We ran optB88-vdW on FeTi2N (No. 166) and found that its N(E) within ~0.2 eV of EF is 0.544 states/eV per atom, its average Fermi velocity is 2.785 10⁵ m/s, its near-EF spin polarization is 6.02 % and its largest local spin magnetic moment μ_spin is 1.000 μ_B.